Calculated properties

PBEsol on HSE06 geometries run on hafnium dioxide (HfO₂) (Pca2₁), Oᵢ-Zr_Hf, charge +1, spin 1/2, about C1 symmetry, nucleus: O with 2 Hf at 2.04 to 2.15 Å and 1 Zr at 2.18 Å, 2.44 Å from the atom with the most spin (remark: this charge is never the stable one; the electron may be partly the host's own) finished: ¹⁷O A_iso = -3.83 MHz, ¹⁷O anisotropic hfi parameter (A∥ − a)/2 = -11.3 MHz, eQV_zz/h at the ¹⁷O nucleus = 0.98 MHz, atomic spin population (Voronoi partitioning) = 0.072 electrons
r2SCAN on HSE06 geometries run on θ-aluminium oxide (C2/m), Si_Al-Si_Al, charge +1, spin 1/2, on the Al site with 4 O at a mean 1.77 Å and the Al site with 4 O at a mean 1.77 Å, about Cs symmetry, nucleus: O with 1 Si at 1.71 Å and 3 Al at 2.00 to 2.06 Å, 1.71 Å from the atom with the most spin, mean of 2 alike (remark: this charge is never the stable one; in a test radical the isotropic part was over 25% off the all-electron value) finished: ¹⁷O A_iso = -67.2 MHz, ¹⁷O anisotropic hfi parameter (A∥ − a)/2 = -7.42 MHz
HSE06 run on baddeleyite (zirconium oxide), Tc_Zr, charge +1, spin 1, about C1 symmetry, nucleus: O with 1 Tc at 1.92 Å and 2 Zr at 2.16 to 2.23 Å, 1.92 Å from the atom with the most spin finished: ¹⁷O A_iso = -4.84 MHz, ¹⁷O anisotropic hfi parameter (A∥ − a)/2 = -5.38 MHz, eQV_zz/h at the ¹⁷O nucleus = -4.23 MHz, quadrupolar asymmetry parameter ηQ = 0.51, atomic spin population (Voronoi partitioning) = 0.081 electrons, spin-up minus spin-down s occupation in the atom's PAW sphere = 0.001 electrons
r2SCAN on HSE06 geometries run on cubic yttrium(III) oxide (Ia3̄), Zr_Y, charge 0, spin 1/2, on the Y site with 6 O at a mean 2.28 Å, about C3 symmetry, nucleus: O with 1 Zr at 2.17 Å and 3 Y at 2.26 to 2.32 Å, 2.17 Å from the atom with the most spin, mean of 3 alike (remark: in a test radical the isotropic part was over 25% off the all-electron value) finished: ¹⁷O A_iso = -10.3 MHz, ¹⁷O anisotropic hfi parameter (A∥ − a)/2 = -3.83 MHz
HSE06 run on HZO (HfZrO₄) (Pc), V_O-Sc_Hf, polar orthorhombic phase, Hf and Zr in alternate (001) planes, charge +2, spin 1/2, on the O site with 2 Hf and 1 Zr at a mean 2.11 Å, about C1 symmetry, nucleus: O with 1 Hf at 2.09 Å and 2 Zr at 2.10 to 2.16 Å, 2.6 Å from the atom with the most spin finished: ¹⁷O A_iso = -6.81 MHz, ¹⁷O anisotropic hfi parameter (A∥ − a)/2 = -6.18 MHz, eQV_zz/h at the ¹⁷O nucleus = 1.06 MHz, quadrupolar asymmetry parameter ηQ = 0.67, atomic spin population (Voronoi partitioning) = 0.033 electrons, spin-up minus spin-down s occupation in the atom's PAW sphere = 0.001 electrons
PBEsol on HSE06 geometries run on α-quartz silicon dioxide (P3₂21), Hf_Si-Ge_Si, charge -1, spin 1/2, about C1 symmetry, nucleus: O with 1 Ge at 1.79 Å and 1 Hf at 1.92 Å, 1.79 Å from the atom with the most spin (remark: a lower, rearranged state exists) finished: ¹⁷O A_iso = -12.9 MHz, ¹⁷O anisotropic hfi parameter (A∥ − a)/2 = -4.81 MHz, eQV_zz/h at the ¹⁷O nucleus = -3.61 MHz, atomic spin population (Voronoi partitioning) = 0.030 electrons
r2SCAN on HSE06 geometries run on HfSiO4 (I41/amd), Si on Hf's site next to Y on Hf's site, charge -2, spin 1/2, about C1 symmetry, nucleus: O with 2 Si at 1.65 to 1.75 Å and 1 Hf at 2.31 Å, 1.75 Å from the atom with the most spin (remark: in a test radical the isotropic part was over 25% off the all-electron value) finished: ¹⁷O A_iso = -73.8 MHz, ¹⁷O anisotropic hfi parameter (A∥ − a)/2 = -7.21 MHz
r2SCAN on HSE06 geometries run on rutile SnO2 (P42/mnm), S on O's site, charge +1, spin 1/2, about C2v symmetry, nucleus: O with 3 Sn at 2.06 to 2.08 Å, 2.98 Å from the atom with the most spin, mean of 4 alike (remark: this charge is never the stable one; in a test radical the isotropic part was over 25% off the all-electron value) finished: ¹⁷O A_iso = -7.28 MHz, ¹⁷O anisotropic hfi parameter (A∥ − a)/2 = -6.48 MHz
PBEsol on HSE06 geometries run on zincite (zinc(II) oxide), N_O-Ag_Zn, charge +3, spin 1/2, about Cs symmetry, nucleus: O with 4 Zn at 1.98 to 2.01 Å, 4.82 Å from the atom with the most spin finished: ¹⁷O A_iso = 2.22 MHz, ¹⁷O anisotropic hfi parameter (A∥ − a)/2 = 0.92 MHz, eQV_zz/h at the ¹⁷O nucleus = 0.96 MHz, atomic spin population (Voronoi partitioning) = -0.006 electrons
HSE06 run on rock-salt magnesia, B_Mg-B_Mg, charge +1, spin 1/2, about C2 symmetry, nucleus: O with 1 B at 1.49 Å and 5 Mg at 2.10 to 2.41 Å, 1.49 Å from the atom with the most spin, mean of 2 alike (remark: this charge is never the stable one) finished: ¹⁷O A_iso = -24.1 MHz, ¹⁷O anisotropic hfi parameter (A∥ − a)/2 = -10.6 MHz, eQV_zz/h at the ¹⁷O nucleus = -4.51 MHz, quadrupolar asymmetry parameter ηQ = 0.19, atomic spin population (Voronoi partitioning) = 0.059 electrons, spin-up minus spin-down s occupation in the atom's PAW sphere = 0.003 electrons